Calculated properties

hafnium oxide (HfO₂) [Pca2₁, #29], N-Zr pair (N_O–Zr_Hf), charge 0, spin 1/2, on the O site with 3 Hf at a mean 2.10 Å, about C1 symmetry, nucleus: N with 2 Hf at 2.10 to 2.18 Å and 1 Zr at 2.19 Å, part of the defect and with the most spin by r²SCAN on HSE06 geometries (remark: the electron may be partly the host's own; in a test radical the isotropic part was over 25% off the all-electron value) → ¹⁴N isotropic hyperfine coupling constant 42.8 MHz, dipolar hyperfine coupling T of ¹⁴N (A∥ = A_iso + 2T) 37.0 MHz
O vacancy capturing one H in amorphous In-Sb-O (In:Sb = 5:1), q = +1, H bound to Sb (1.82 Å), In (2.20 Å) and In (2.25 Å), with its nearest O at 2.51 Å by r2SCAN (remark: a learned potential made the glass; this method's wavenumbers just missed their lab check) → wavenumber of the stiffest harmonic H mode 1492 1/cm, H Bader charge -0.46 e
pristine Mo(110), C atom (bonded to 3 H and O; one of 4 alike) of intact adsorbed Ti(OMe)4, θ = 0.89 nm⁻² by r²SCAN on r²SCAN+rVV10 geometries → C Bader charge (ground state) 0.51 e, net Bader charge of the core-ionized carbon atom, core-hole charge included -0.61 e, adsorbate Bader electron gain in the core-hole state (overstates charge transfer) 0.58, initial-state C 1s CLS range over like atoms (max − min) 0.17 eV
SiH₃I* → SiH₂I* + H* on the Ni/Si-terminated NiSi(010) surface (lattice parameters b < a < c) by rev-vdW-DF2 (remark: not checked against measurements) → ΔE of reaction with adsorbates at infinite separation -0.47 eV
aluminum nitride (AlN) [P6₃mc, #186], ordered alloy with Be substituting for 1 of 8 Al atoms, wurtzite, charge-neutral Al₇BeN₈ supercell, space group P3m1, uniaxial tension along [0001], other stress components relaxed by r2SCAN (remark: the cell distorts with no load, and only one orientation of that was followed) → net magnetic moment M per 16-atom cell at tensile strain ε = 12.5% 1 Bohr magnetons, net magnetic moment M per 16-atom cell at tensile strain ε = 15% 1 Bohr magnetons, net magnetic moment M per 16-atom cell at tensile strain ε = 16.5% 1 Bohr magnetons, net magnetic moment M per 16-atom cell at tensile strain ε = 17.5% 1 Bohr magnetons, net magnetic moment M per 16-atom cell at tensile strain ε = 18.8% 1 Bohr magnetons, net magnetic moment M per 16-atom cell at tensile strain ε = 20% 1 Bohr magnetons
otherwise H-saturated 3C-SiC(001)-2×1 slab, reaction C2H2(g) → C2H2* (addition to dangling bonds; one C atom bonds to the bare site) at a bare Si atom, H* on an Si next to the site, 1.52 nm² cell by r²SCAN+rVV10 → zero-point vibrational energy (ZPVE) correction to the barrier height, measured from the adsorbed state -0.02 eV, zero-point vibrational energy (ZPVE) correction to the TS energy, relative to the separated reactants 0.00 eV, ΔE_ZPE of adsorption, prior to reaction 0.02 eV, change in the product's energy relative to the separated reactants on including ZPE 0.06 eV
HCHO* on Ir(111) at an EtCp precoverage of 1.9 nm⁻², slab area 1.61 × 10⁻¹⁴ cm² per cell by rev-vdW-DF2 → Bader charge on the adsorbate (net) -0.56 e, adsorbate-induced work function change 0.00 eV, highest harmonic vibrational frequency of the adsorbate 2972 1/cm
rutile titanium dioxide, Al-F pair (Al_Ti–F_O), charge -1, spin 1/2, about C1 symmetry, nucleus: Ti with 6 O at 1.98 to 2.04 Å, with the most spin by HSE06 (remark: hardly checked against measurements for such a metal; much of the isotropic part may be the PAW potential's error; the orbital term is left out, and may be large) → ⁴⁷Ti isotropic hyperfine coupling constant 30.1 MHz
cubic Sc2O3 [Ia-3], S migration by the interstitial mechanism, path: the lowest for long-range travel, charge +2 by PBEsol (remark: a rival form or path lies close; not checked against measurements) → lowest principal value of the migration dipole tensor, P_saddle − ⟨P_ground⟩ with the ground state averaged over its orientations (positive when it dilates the lattice) -9.7 eV, ΔP2 (ΔP1 ≤ ΔP2 ≤ ΔP3), principal values of the saddle-point elastic dipole minus the orientation-averaged ground-state dipole, positive = expansive -6.7 eV, max. principal value of the migration dipole tensor, transition state minus orientational average of the ground state (> 0 for expansion) 11.3 eV
dissociation of SiH₃N(C(CH₃)(NCH₃))(CH₃)* into Me-amd* and SiH₃* on Co/Si-terminated CoSi₂(110), Me-amd: N,N'-dimethylacetamidinate by r²SCAN+rVV10//rev-vdW-DF2 (remark: the same calculation in rev-vdW-DF2 missed its lab check; it probably has a faster way to split; DFT didn't follow the whole path) → forward barrier Ea,fwd, referenced to the adsorbed reactant 0.06 eV, apparent activation energy relative to the gas-phase reactant -1.17 eV
reaction Ni(CH2CHCH2)(Cp)* → Ni(cyclo[CCHCHCHCH])(CH2CHCH2)* + H* on Ni-terminated δ-Ni2Si(100) (axes b < a < c) precovered with 3.8 Cl per nm², slab area 1.05 × 10⁻¹⁴ cm² per cell by RPBE//rev-vdW-DF2 (remark: the layer rearranges into a higher form than its reference, and a lower one may exist) → apparent activation energy relative to the gas-phase reactant 1.67 eV
V_O in a-In-Ge-O (In:Ge = 5:1), EF at the CBM, referenced to ½O₂ by HISS (remark: a learned potential made the glass; not checked against measurements) → standard deviation of the site-dependent formation energy for the charge state q = +2 0.74 eV
In₂O₃ (amorphous), In atom (bonded to 5 O and 1 H; to 6 O without the defect; 2.08 Å from the defect) at an O vacancy holding one H (charge +1; as H on metal; the missing O was bonded to 4 In; nearest metals In at 2.1 Å, In at 2.1 Å, In at 2.4 Å, In at 2.5 Å and In at 3.5 Å) by HSE06 on r²SCAN geometries (remark: such values missed their lab check, which had only other elements; a learned potential made the glass; the sign means little, as η is near 1) → ¹¹⁵In C_Q 164 MHz
Mo(cyclo[CCHCHCHCHCH]) adsorbed on Si-terminated Mo3Si(110) precovered with 17.7 Si per nm², slab area 1.35 × 10⁻¹⁴ cm² per cell by rev-vdW-DF2 (remark: this method missed its lab check on clean surfaces; the surface itself rearranges; the layer rearranges into a lower form than its reference; the search may have missed a lower arrangement of the layer) → formation energy w.r.t. Mo(s) + CH₄(g) + H₂(g) 5.63 eV, adsorption energy relative to that on the clean surface (positive = destabilized) -0.19 eV
La- and P-codoped o-Hf₀.₅Zr₀.₅O₂ (Pca2₁), La at 3.12% and P at 3.12% of the cation sublattice, zero external stress, one Hf₁₅Zr₁₅LaPO₆₄ SQS supercell, one domain, index 1 for the long axis and 3 for the polar axis, pointing along P relative to fluorite by r²SCAN+rVV10 (remark: not checked against measurements) → stiffness matrix element C11 339 GPa, stiffness matrix element C22 360 GPa, stiffness matrix element C33 358 GPa, stiffness matrix element C23 135 GPa, stiffness matrix element C13 115 GPa, stiffness matrix element C12 135 GPa
beta-silicon nitride, Ag incorporated on the Si sublattice (Ag_Si), charge 0, spin 3/2, about Cs symmetry, nucleus: Si with 4 N at 1.72 to 1.73 Å, 1.73 Å from the atom with the most spin, the lower in axial coupling's size of 2 such by DD-PBE0 on HSE06 geometries (remark: the isotropic part lacks core polarization) → Si-29 contact hyperfine constant 7.46 MHz, anisotropic HF interaction constant b for ²⁹Si (defined by A∥ = a + 2b) -0.43 MHz